DFT results

## monoclinic gallium sesquioxide (space group No. 12), β-gallia-type structure, axes b < c < a, β = 104°, in hydrostatic tension
RPBE results
remark: not checked against measurements; in r2SCAN an instability sets in before the peak; the crystal gives way abruptly
first-peak true stress of the perfect crystal under hydrostatic tensile loading: 11.5 GPa
mean linear engineering strain at peak stress: 3.5 %

## LiTaO3 (space group R3c), LiNbO3-type structure, in hydrostatic tension
r²SCAN results
remark: not checked against measurements
first-peak true stress of the perfect crystal under hydrostatic tensile loading: 10.6 GPa
mean linear engineering strain at peak stress: 5.4 %
ideal-strength-to-triaxial-modulus ratio σid/(3B): 0.025

## cubic elemental tantalum (space group No. 229), under isotropic tensile stress
RPBE results
remark: not checked against measurements; in r2SCAN an instability sets in before the peak
first-peak true stress of the perfect crystal under hydrostatic tensile loading: 34.4 GPa
mean linear engineering strain at peak stress: 16 %

## cubic elemental rhodium (space group No. 225), under isotropic tensile stress
PBEsol results
remark: not checked against measurements; in r2SCAN an instability sets in before the peak
first-peak true stress of the perfect crystal under hydrostatic tensile loading: 41.2 GPa
mean linear engineering strain at peak stress: 14 %

## cubic germanium (space group No. 227), under isotropic tensile stress
HSE06 on r2SCAN geometries results
remark: not checked against measurements
ideal isotropic tensile strength (estimated at the strain where the r2SCAN stress peaks): 10.8 GPa

## hexagonal carborundum (space group No. 186), polytype 4H, hydrostatic tensile loading
PBEsol results
remark: not checked against measurements
first-peak true stress of the perfect crystal under hydrostatic tensile loading: 38.9 GPa
mean linear engineering strain at peak stress: 16 %

## hexagonal trisilicon tetranitride (space group No. 176), β-Si3N4 type, hydrostatic tensile loading
RPBE results
remark: not checked against measurements
first-peak true stress of the perfect crystal under hydrostatic tensile loading: 37.8 GPa
mean linear engineering strain at peak stress: 12.5 %

## hexagonal aluminium nitride (space group No. 186), WZ, hydrostatic tensile loading
r²SCAN results
remark: not checked against measurements
first-peak true stress of the perfect crystal under hydrostatic tensile loading: 37.7 GPa
mean linear engineering strain at peak stress: 13.5 %
ideal-strength-to-triaxial-modulus ratio σid/(3B): 0.059

## cubic gallium monoarsenide (space group No. 216), under isotropic tensile stress
HSE06 on r2SCAN geometries results
remark: not checked against measurements
ideal isotropic tensile strength (estimated at the strain where the r2SCAN stress peaks): 11.1 GPa